According to HSE06, B₃Na₃O₈Si in P4̄, tetragonal has a calculated least direct gap of 7.60 eV.
According to r2SCAN, Ni3B2 in P4/mbm has a bulk modulus of 279 GPa.
According to r2SCAN, B₅C₂ in P2₁/c, monoclinic has a shear modulus of 293 GPa and a Young's modulus of 643 GPa.
According to r2SCAN, Be₂Cu₂O₅ in P1, triclinic has a density of 4.29 g/cm³, an energy above competing phases of 48 meV/atom, a cohesive energy of 4.91 eV/atom and a states at Fermi level of 0.06 per eV per atom.
According to r2SCAN, Mg₄O₅Sr in R3̄m, rhombohedral has an energy of formation of -2.75 eV per atom.
According to r2SCAN, Ca₂MgO₃ in P2₁/m, monoclinic has a volume of 12.3 Å³ per atom.
At the r2SCAN level, O₄SiTa in P1, triclinic shows an energy of formation of -2.91 eV per atom.
At the r2SCAN+rVV10 level, a (103)-oriented surface of chalcopyrite As₂CdSn shows a surface energy of 0.72 J/m².